## Ba3Hf2PbO9 (space group P-3m1)
TM results
effective mass of electrons: 0.59 m₀

## berndtite (stannic sulfide) (space group P-3m1, no. 164), [0001], [11-20] shear strain component = +0.75%
PET-OMAD-S+D3(BJ) (machine-learned potential) results
remark: doubtful: it relaxed to a cell whose proportions differ from the given one's by over 8%
lowest optical phonon frequency at Γ (imaginary shown as negative): 210.2 cm-1

## Li4IClBr2 (space group I-4)
HISS results
V/N: 25.4 Å³ per atom

## Cd₂HgS₂Te (space group P3m1, no. 156)
PET-OMat-S (machine-learned potential) results
lowest optical phonon frequency at Γ (imaginary shown as negative): 21.01 cm-1

## BrCl₄Cs₂OTa (space group I4mm, no. 107)
HSE06 results
calculated energy gap: 3.50 eV

## TaNiCuSi₂ (tantalum nickel copper silicide) (space group I-4m2, no. 119)
HISS results
lowest optical phonon frequency at Γ (imaginary shown as negative): 149.7 cm-1

## intermetallic YZnGa₃ (space group I4mm, no. 107)
vdW-DF3-opt1 results
mean density of states in a window of roughly ±0.2 eV centred on EF: 0.211 states/eV per atom

## K₃P₂SbSr₃ (space group P-62m, no. 189)
LDA results
V/N: 30.4 Å³ per atom

## intermetallic Hf₃Ta₅V₄ (space group I4mm, no. 107)
HSEsol results
mean density of states in a window of roughly ±0.4 eV centred on EF: 0.889 states/eV per atom
mixing enthalpy with respect to P4/nmm Ta₂V and P4/nmm Hf₂V: 43.90 meV per atom

## Cd₂O₆SbY (space group R3, no. 146)
LDA results
V/N: 12.8 Å³ per atom

## NiAu (space group P4/nmm), at 4 GPa
r2SCAN results
lattice parameter a: 2.845 Å
unit-cell parameter c: 6.799 Å
mass per unit volume: 15.43 g/cm³
avg. NN distance rNN: 2.506 Å
minimum distance from Ni to its nearest neighbors: 2.372 Å
distance from nickel to the furthest atom in its first coordination sphere: 2.965 Å

## TiWCu (space group P4/nmm), +1.2% biaxial strain in the (110) plane
BEEF-vdW results
mean density of states in a window of roughly ±0.2 eV centred on EF: 0.548 states/eV per atom
strain energy: 3.929 meV per atom
avg. in-plane stress (+ = tension): 3.550 GPa

## Ti2CN (space group P3m1)
r2SCAN results
V/N: 9.8 Å³ per atom

## ordered Fr₃SeI₀.₅Br₀.₅ (space group P-6m2, no. 187), under biaxial strain of -1% in the (0001) plane
PBEsol results
strain energy: 0.552 meV per atom
avg. in-plane stress (+ = tension): -0.152 GPa

## BeZnGe2As4 (space group I-4), -0.5% uniaxial strain along [110]
PBEsol results
strain energy: 0.198 meV per atom
uniaxial tensile stress (negative in compression): -0.607 GPa

## TaAu (space group Cmcm), on the lattice of TaPt
HSE12s results
calculated energy gap: 0.00 eV

## LaZnSn₂Si (lanthanum zinc tin silicide) (space group I4mm, no. 107)
MACE-MPA-0 (machine-learned potential) results
lowest optical phonon frequency at Γ (imaginary shown as negative): 39.64 cm-1

## Cu2CdSnSSe3 (space group Cm)
HSE06 results
calculated energy gap: 0.81 eV

## Ca₂MgO₆Te (space group C2/m, no. 12)
r2SCAN results
calculated energy gap: 3.96 eV

## intermetallic Sc₄TiVNi₆ (space group C2/m, no. 12), under an applied pressure of 15 GPa
vdW-DF-C09 results
V/N: 13.1 Å³ per atom

## ordered Sn₀.₂₅Ge₁.₇₅C (space group C2, no. 5)
PET-MAD-S 1.6 (machine-learned potential) results
remark: doubtful: the cell and its end members may not have kept one structure
mixing enthalpy with respect to I-4m2 Ge₂C and I-4m2 Sn₂C: 20.14 meV per atom

## intermetallic ScAuAg (space group I4mm, no. 107)
PET-OMat-S (machine-learned potential) results
remark: without LO-TO splitting
maximum zone-center phonon frequency (no LO-TO splitting): 211 cm-1

## Hg₆S₅Se (space group P31m, no. 157)
PBEsol results
lowest optical phonon frequency at Γ (imaginary shown as negative): 23.58 cm-1
κl,avg (300 K): 1.085 W/mK
phonon thermal conductivity perpendicular to the c-axis at 300 K: 1.023 W/mK
c-axis lattice thermal conductivity at 300 K: 1.208 W/mK
lattice thermal conductivity (κxx + κyy + κzz)/3 at 300 K with one isotope per element: 1.087 W/mK

## NbPdS₂ (niobium palladium sulfide) (space group P-6m2, no. 187)
HSE06 results
lowest optical phonon frequency at Γ (imaginary shown as negative): 98.56 cm-1

## intermetallic Mg₂NbAg₃ (space group P4/mmm, no. 123)
r2SCAN+SOC results
V/N: 17.7 Å³ per atom

## AsBrZn₂ (space group I-42d, no. 122)
PBEsol results
calculated energy gap: 1.10 eV

## Ga8TeSe7 (space group P3m1), +1.5% uniaxial strain along [11-20]
B3LYP+SOC results
calculated Eg (direct): 1.365 eV

## VSn2S2Se4 (space group P3m1)
rVV10 results
mass per unit volume: 5.135 g/cm³
avg. NN distance rNN: 2.637 Å
lattice parameter a: 3.760 Å
unit-cell parameter c: 17.65 Å
average distance from the V site to its 6 nearest neighbors: 2.540 Å

## RbReCl6 (space group R-3), -1% biaxial strain in the (10-10) plane
PBEsol results
lowest optical phonon frequency at Γ (imaginary shown as negative): 40.43 cm-1

## NaAlS₂ (sodium aluminum sulfide) (space group R-3m, no. 166)
PBEsol results
remark: without LO-TO splitting
maximum zone-center phonon frequency (no LO-TO splitting): 438 cm-1

## Mg₂ZnN₂ (magnesium zinc nitride) (space group I4/mmm, no. 139), under biaxial strain of -2.4% in the (100) plane
r2SCAN results
V/N: 11.4 Å³ per atom

## ordered Cd₀.₈Hg₀.₂Se₀.₂Te₀.₈ (space group I-4m2, no. 119)
HISS results
K0: 46 GPa